First-principles data

| formula | symmetry | theory | B_0 [GPa] |
|---|---|---|---|
| Ca4TeSBr2 | P2/m | DFT (PBEsol) | 36 |
| triclinic SnZrICl₅ | P1, no. 1 | DFT (PBEsol) | 12 |
| hexagonal BaInBO₃F₂ | P6₃/m, no. 176 | DFT (PBEsol) | 68 |
| orthorhombic yttrium scandium indium nitride (YSc₃InN₅) | Imm2, no. 44 | DFT (PBEsol) | 194 |